Calculated properties

R-3m Bi2Se3(0001) on Pm-3m BaSnO3(100) by r2SCAN+rVV10 with HSE06 band edges → barrier height for holes going from the film to the substrate 0.785 eV, barrier height for electrons going from the substrate to the film -1.58 eV
monoclinic SrSiO3(10-1) with a trigonal Ge2Sb2Te5(0001) overlayer by r2SCAN+rVV10 with HSE06 band edges → barrier height for holes going from the film to the substrate 3.45 eV, barrier height for electrons going from the substrate to the film -2.67 eV
trigonal CaMg2As2(0001) with a β-Zr2N2S(0001) overlayer by r2SCAN+rVV10 with HSE06 band edges → barrier height for holes going from the film to the substrate -1.11 eV, barrier height for electrons going from the substrate to the film -1.52 eV
rhombohedral ZnCO3(10-14) with a chalcopyrite CuBS2(110) overlayer by r2SCAN+rVV10 with HSE06 band edges → barrier height for holes going from the film to the substrate 2.41 eV, barrier height for electrons going from the substrate to the film -0.693 eV
orthorhombic SrSi6N8(100) with an orthorhombic ScAlO3(110) overlayer by r2SCAN+rVV10 with HSE06 band edges → barrier height for holes going from the film to the substrate -1.39 eV, barrier height for electrons going from the substrate to the film 0.709 eV
X1-La2SiO5(100) with an orthorhombic Ca2SiO4(100) overlayer by r2SCAN+rVV10 with HSE06 band edges → barrier height for holes going from the film to the substrate -0.251 eV, barrier height for electrons going from the substrate to the film -0.563 eV
hexagonal CuAlO2(10-10) with a tetragonal ZnSnAs2(100) overlayer by r2SCAN+rVV10 with HSE06 band edges → barrier height for holes going from the film to the substrate 1.51 eV, barrier height for electrons going from the substrate to the film -1.35 eV
trigonal CaMg2N2(0001) with a hexagonal PrBr3(10-10) overlayer by r2SCAN+rVV10 with HSE06 band edges (remark: 4f levels left out) → barrier height for holes going from the film to the substrate -3.52 eV, barrier height for electrons going from the substrate to the film -2.52 eV